Simulation summary

Crystal  Symmetry  System  Functional  Remark  Result  expt.
V₂B₃  Cmcm, No. 63  -  PBEsol  -  energy of formation -0.84 eV per atom  formation enthalpy = -345.18 kJ/mol (298 K)
chalcopyrite CuInTe₂  -  platinum-for-indium substitution, 1 in 8  HSE06  -  calculated widest gap near the Fermi level 0.515 eV; calculated gap between filled and empty levels 0.000 eV  undoped CuInTe2 (chalcopyrite, I-42d): band gap = 1.01 eV
SnPt₃S₄Se₄  Cm, No. 8  -  PET-OMat-S+D3(BJ) (machine-learned potential)  -  shear modulus (Hill average) 26.27 GPa; Young's modulus (Hill average) 66.34 GPa; Poisson's ratio (Hill average) 0.263  -
CaZnIn₄  Cmcm, No. 63  (110) surface, 8.6 Å film  LDA  doubtful  density of states within about 0.2 eV of the Fermi level 0.400 states/eV per atom  -